Calculated properties

Crystal, Space group, Theory, Bulk modulus B [GPa]
RbAlTe2, I4/mcm, r²SCAN, 20
WTc3C2, P-6m2, r²SCAN, 357
trigonal RuPtSn₂, P3̄m1, r²SCAN, 150
orthorhombic Sc₂WO₆, Pbcn, r²SCAN, 188
triclinic SrCaYBiO₆, P1̄, r²SCAN, 132
monoclinic MgAl₄As₄Te, P2₁, r²SCAN, 65
monoclinic AlNbTe₂I₅, C2/m, r²SCAN+rVV10, 13
Hf6N, Pmma, r²SCAN, 133
monoclinic Er₃Ru₂GaGe₂, C2/m, r²SCAN, 110
triclinic MgGa₂TeSe₃, P1, r²SCAN+rVV10, 38
CaPbFeAlO5, P212121, r²SCAN+U, 115
tetragonal VOsIrZn, P4/nmm, r²SCAN, 279